[HSE06 on r2SCAN+rVV10 geometries] Pca2_1 Hf0.5Zr0.5O2:(Al,Gd) with 3.12% Al and 3.12% Gd on the cation sublattice and 1.56% charge-compensating V_O on the O sublattice, fully relaxed, one Hf15Zr15AlGdO63 SQS, uniform switching through the tetragonal P4_2/nmc structure (remark: 4f levels left out): computed bandgap energy (at the transition state) = 5.5 eV
[r2SCAN] amorphous In-Ga-Zn oxide (In:Ga:Zn = 1:3:6), O atom (bonded to 1 Ga and 2 Zn; 3.58 Å from the defect) at an O vacancy (charge +2; the missing O was bonded to 2 Ga and 1 Zn; nearest metals Ga at 1.6 Å, Ga at 2.0 Å, Zn at 2.4 Å, Ga at 3.3 Å and Zn at 3.3 Å) (remark: such values missed their lab check; a learned potential made the glass; includes a lasting rearrangement of the glass): ¹⁷O quadrupolar coupling constant C_Q = 3.68 MHz, EFG asymmetry parameter η = 0.16
[LAK on r2SCAN geometries] amorphous multicomponent oxide with In, Ga and Zn cations in a mole ratio of 3:2:1, O atom (bonded to 1 In and 2 Ga; 2.62 Å from the defect) at an O vacancy holding one H (charge -1; as H on metal; the missing O was bonded to 2 In and 2 Ga; nearest metals Ga at 1.7 Å, Ga at 1.9 Å, In at 2.9 Å, In at 3.4 Å and In at 3.4 Å) (remark: such values missed their lab check; a learned potential made the glass; it may ionize in a larger cell; metals trap two of the electrons, and in HSE06 such forms are almost never as stable as charge +1; includes a lasting rearrangement of the glass): ¹⁷O quadrupolar coupling constant C_Q = 5.48 MHz
[HISS] near-interfacial oxygen vacancy in the HfO2/Ge(001) system, 4.6 Å into the amorphous HfO2 from interface 1, the upper (001) face of Ge against HfO2, at a site bonded to 3 Hf, Fermi level at the VBM of Ge, against O2 molecules (remark: one site in one model; includes a wider rearrangement of the stack; a lower structure may be missing; not checked against measurements): formation energy, charge state +2 = 0.69 eV
[LAK on r2SCAN geometries] amorphous gallium-zinc oxide (5:1 Ga:Zn), Ga atom (bonded to 4 O; 2.46 Å from the defect) at interstitial H (charge +1; as a hydroxyl; nearest metals Ga at 2.4 Å, Ga at 2.5 Å, Ga at 2.5 Å, Zn at 3.0 Å and Ga at 3.1 Å) (remark: such values missed their lab check; a learned potential made the glass): nuclear quadrupole coupling constant C_Q of ⁷¹Ga = 13.5 MHz
[RPBE on r2SCAN geometries] MoC (molybdenum monocarbide) (P-6m2, hexagonal), Li diffusing by the vacancy mechanism, substituting for Mo, as a complex with a vacant Mo site (remark: not checked against measurements): solute–vacancy binding enthalpy at 0 K (positive when the pair is bound) = 0.48 eV
[B3LYP-D4/C-PCM] transition state in the aqueous cleavage of the Sn-O bond of SnF3-OSi(OH)3 (a cluster model of a silicate of Sn) by acid hydrolysis with H3O⁺, 3 further explicit waters, etchant at 1 mol/L, hydrolysis; at this point: Sn-O breaks: d(Sn–O) for the bond to the leaving group = 2.659 Å, magnitude of the imaginary wavenumber = 63 1/cm
[transition-state theory with Eckart tunneling on PW6B95-D3(BJ)//ωB97X-D3(BJ)] the gas-phase insertion SiCl(CH3)3 + SiHCl → CH3Si(CH3)2SiHCl2 (remark: the same calculation in ωB97M-V missed its lab check on rates; may be far slower at low pressure): log10 k_HPL at 100 °C (k in cm³/molecule/s) = -15.9, log10 k_HPL at 200 °C (k in cm³/molecule/s) = -15.7, log10 k_HPL at 300 °C (k in cm³/molecule/s) = -15.5, log10 k_HPL at 400 °C (k in cm³/molecule/s) = -15.3